{"compound": "InAl2P2As", "space_group": "P3m1", "system": "Si(P) (next to 4 Al), 1 in 8", "method": "MACE-MPA-0 (machine-learned potential)", "substitution energy [eV]": 1.7}
{"compound": "FeB-type YNi", "method": "DFT (PBE)", "remark": "doubtful: it includes the strain energy of another functional's geometry", "formation energy [eV per atom]": -0.4}